Calculated properties

crystal & case & functional & remark & result \\
\hline
a-InGaZnO$_{4}$ cooled at a rate of 3 × 10¹² K/s & O atom (of a hydroxyl; neighbours Zn at 2.02 Å (which has 4 O), In at 2.15 Å (6 O), In at 2.46 Å (6 O); H at 0.969 Å; 0.97 Å from the defect) at interstitial H (charge +1; as a hydroxyl; nearest metals Zn at 2.4 Å, In at 2.6 Å, In at 2.7 Å, In at 2.8 Å and In at 2.8 Å), broadening width 1 eV, energies corrected to reproduce the experimental peak in ZnO & LAK with a full core hole on r2SCAN geometries & such values missed their lab check; a learned potential made the glass & onset energy of the oxygen K-edge NEXAFS spectrum at the 0.25 Mb level 533.56 eV; normalized first moment of the O K-edge XAS spectrum over 528–548 eV 539.39 eV; photon energy of the 1st of 2 absorption maxima at the oxygen K edge 535.4 eV; O K-edge XAS peak position (peak 2 of 2) 541.6 eV \\
amorphous In-Ga-Zn-O (In:Ga:Zn = 1:3:2) & O atom (of a hydroxyl; neighbours Ga at 1.88 Å (which has 5 O), In at 2.59 Å (6 O); H at 0.968 Å; 0.97 Å from the defect) at interstitial H (charge +1; as a hydroxyl; nearest metals Ga at 2.4 Å, Zn at 2.6 Å, In at 3.0 Å, Ga at 3.1 Å and Zn at 3.3 Å), broadening width 1 eV, energies corrected to reproduce the experimental peak in ZnO & LAK with a full core hole on r2SCAN geometries & such values missed their lab check; a learned potential made the glass & onset energy of the oxygen K-edge NEXAFS spectrum at the 0.25 Mb level 532.87 eV; normalized first moment of the O K-edge XAS spectrum over 528–548 eV 538.88 eV; photon energy of the 1st of 3 absorption maxima at the oxygen K edge 536.0 eV; O K-edge XAS peak position (peak 2 of 3) 538.3 eV; oxygen K-edge NEXAFS peak position (3rd peak out of 3) 547.0 eV \\
a-GaZnO (Ga:Zn = 2:1) & O atom (of a hydroxyl; neighbours Ga at 1.91 Å (which has 5 O), Zn at 1.93 Å (4 O); H at 0.984 Å; 0.98 Å from the defect) at interstitial H (charge +1; as a hydroxyl; nearest metals Ga at 2.4 Å, Ga at 2.5 Å, Zn at 2.5 Å, Ga at 2.6 Å and Ga at 3.4 Å), broadening width 1 eV, energies corrected to reproduce the experimental peak in ZnO & LAK with a full core hole on r2SCAN geometries & such values missed their lab check; a learned potential made the glass; includes a lasting rearrangement of the glass & onset energy of the oxygen K-edge NEXAFS spectrum at the 0.25 Mb level 533.90 eV; normalized first moment of the O K-edge XAS spectrum over 528–548 eV 539.97 eV; photon energy of the 1st of 4 absorption maxima at the oxygen K edge 537.3 eV; O K-edge XAS peak position (peak 2 of 4) 540.5 eV; oxygen K-edge NEXAFS peak position (3rd peak out of 4) 542.8 eV; O K-edge XANES peak energy (peak 4 of 4) 546.6 eV \\
a-GaZnO (Ga:Zn = 1:5) & O atom (neighbours Zn at 1.84 Å (which has 4 O), Zn at 1.98 Å (4 O), Zn at 1.99 Å (4 O), Zn at 2.09 Å (4 O)), quenched sample no. 5, free of defects, convolved with a 1 eV broadening function, energies calibrated on the observed peak of ZnO & r2SCAN with a full core hole & such values missed their lab check; a learned potential made the glass & onset energy of the oxygen K-edge NEXAFS spectrum at the 0.25 Mb level 532.04 eV; normalized first moment of the O K-edge XAS spectrum over 528–548 eV 538.65 eV; photon energy of the 1st of 3 absorption maxima at the oxygen K edge 535.7 eV; O K-edge XAS peak position (peak 2 of 3) 539.3 eV; oxygen K-edge NEXAFS peak position (3rd peak out of 3) 545.3 eV \\